Simulation summary

monoclinic HfO2 (space group P21/c), vacancy of Hf, charge -1, spin 1/2, about C1 symmetry, nucleus: Hf with 7 O at 1.91 to 2.73 Å, 2.73 Å from the atom with the most spin by HSE06 (remark: the state is in doubt; the isotropic part lacks core polarization) → principal component of A(¹⁷⁷Hf) with the smallest absolute value -3.81 MHz, ¹⁷⁷Hf principal hyperfine coupling constant (middle by magnitude) -3.97 MHz, largest-magnitude principal value of the ¹⁷⁷Hf hyperfine tensor -4.46 MHz